First-principles data

TiVO3 (R3c)
functional: revPBE
net magnetic moment μ: 0.4 μB/atom

SrEuSiGe3 (Imm2)
functional: PBEsol
average distance from Si to its 3 nearest neighbors: 2.408 Å

MnFe2Pd2Ni7 (Pm), Al substituting for Ni (site 5 of 7), 14.3% Al
functional: r2SCAN
density of states within about 0.4 eV of the Fermi energy: 0.586 states/eV per atom
spin polarization near the Fermi level: -48.49 %
total spin magnetic moment of the cell: 14.45 Bohr magnetons
largest local magnetic moment (spin contribution): 3.814 Bohr magnetons

BaCaZr2O6 (Imm2), (100) surface, 11.7 Å film
functional: AM05
ionization potential (IP): 5.2 eV

Li2AuGa(110) slab (F-43m), 6.5 Å thick
functional: r2SCAN+SOC
remark: doubtful: it includes the strain energy of another functional's geometry
surface energy σ: 0.9 J m⁻²

TaMoS2Se2 (P-6m2), I-on-Se substitution, 1 of 8 replaced
functional: PBE+D3(BJ)
remark: doubtful
c-axis lattice parameter: 12.30 Å

PbSiS3 (R3c)
functional: PET-OMAD-S (machine-learned potential)
volume per atom: 27 Å^3/atom

HfCoSi(110) slab (F-43m), 4.1 Å thick
functional: PBE
surface energy σ: 1.8 J m⁻²

HfSnGe4Si2O16 (Cm)
functional: LDA
remark: doubtful: it includes the strain energy of another functional's geometry
ΔH_mix relative to SnGe2SiO8 (Pm) and HfGe2SiO8 (Pm): 5.564 meV per atom

Cu (copper), substitutional Nb, 1 of 27 replaced
functional: PBEsol
density of states within about 0.4 eV of the Fermi energy: 0.444 states/eV per atom

WMo6 (R-3)
functional: PBEsol
volume per atom: 15 Å^3/atom

TaW (Cmm2)
functional: LDA
density of states within about 0.2 eV of the Fermi energy: 0.706 states/eV per atom